First-principles data

r2SCAN+rVV10//rev-vdW-DF2 predicts that the reaction Ni(acac)2(g) + 1/3 Si3H8(g) → NiSi(s) + 2 Hacac(g) + 1/3 H2(g) (Hacac: acetylacetone (enol), acac: acetylacetonate) (remark: this method missed its lab check, putting depositions too far uphill) has a reaction energy (electronic) of -1.58 eV, a reaction free energy at 200 °C with each gas at 1 bar of -2.22 eV, a reaction free energy at 300 °C with each gas at 1 bar of -2.36 eV and a reaction free energy at 400 °C with each gas at 1 bar of -2.50 eV.
optB88-vdW//rev-vdW-DF2 gives the reaction NiCp2(g) + 20 N2O(g) → Ni(s) + 10 CO2(g) + 5 H2(g) + 20 N2(g) (remark: this method missed its lab check, putting depositions too far uphill) a reaction energy (electronic) of -49.10 eV, a reaction free energy at 200 °C with each gas at 1 bar of -60.11 eV, a reaction free energy at 300 °C with each gas at 1 bar of -62.05 eV and a reaction free energy at 400 °C with each gas at 1 bar of -64.04 eV.
rev-vdW-DF2 gives the reaction 1/2 [ScBr3]2(g) + 4 SiCl4(g) + 7/2 H2(g) → ScSi(s) + 3 SiBrCl3(g) + 7 HCl(g) (remark: this method missed its lab check, putting depositions too far uphill) a reaction energy (electronic) of 6.70 eV, a reaction free energy at 200 °C with each gas at 1 bar of 5.09 eV, a reaction free energy at 300 °C with each gas at 1 bar of 4.75 eV and a reaction free energy at 400 °C with each gas at 1 bar of 4.42 eV.
RPBE//rev-vdW-DF2 predicts that the reaction 5 MoCl5(g) + 37/4 SiH2Cl2(g) → Mo5Si3(s) + 25/4 SiCl4(g) + 37/2 HCl(g) (remark: this method missed its lab check, putting depositions too far uphill) has a reaction energy (electronic) of -4.65 eV, a reaction free energy at 200 °C with each gas at 1 bar of -10.10 eV, a reaction free energy at 300 °C with each gas at 1 bar of -11.16 eV and a reaction free energy at 400 °C with each gas at 1 bar of -12.22 eV.